DFT results

Crystal  Space group  System  Theory  Computed band gap in the photodiode [eV]
CdBiO3  R3  wavelength: 430, thickness: 400, diameter: 20, bias: 0.8, gap: G0W0, bands: semilocal  G₀W₀@r²SCAN, with r²SCAN's spin-orbit correction  1.82